Simulation summary

With r2SCAN meta-GGA, we obtain for Ti5Si3 (pentatitanium trisilicide) (P63/mcm) a density of states within about 0.4 eV of the Fermi energy of 0.633 states/eV per atom.
Calculations on Co substituting for Al in Fe3Al (Fm-3m) (1 in 8) with DFT (PBEsol) yield a density of states within about 0.4 eV of the Fermi energy of 1.023 states/eV per atom, a spin polarisation of the electronic states near the Fermi level of -15.35 %, a net spin magnetisation per cell of 49.15 μB and a max. atomic spin moment m_s of 2.346 μB.
With HSE06 hybrid DFT, we obtain for a substitutional In impurity at the Y site (InY) in Y2BiO2 (I4/mmm) (1 of 10 replaced) a density of states within about 0.4 eV of the Fermi energy of 0.115 states/eV per atom.
With MN15-L, we obtain for PtBiAs (P213) a density of states within about 0.4 eV of the Fermi energy of 0.246 states/eV per atom.